When an O atom (neighbours Zn at 1.90 Å (which has 3 O), Zn at 2.00 Å (4 O), Zn at 2.01 Å (4 O), In at 2.18 Å (6 O)) in glassy InGaZnO4 (quenched structure 8, no defects, broadening of 1 eV, energy axis shifted so the ZnO peak matches experiment) is calculated with r2SCAN with half a core hole (remark: not checked against measurements; a learned potential made the glass), the O K-edge σ_abs at peak 1 of 3 is 0.91 Mb, the O K-edge absorption cross section at the 2nd of 3 peaks is 1.15 Mb and the photoabsorption cross-section σ at the 3rd of 3 O K-edge peaks is 0.57 Mb.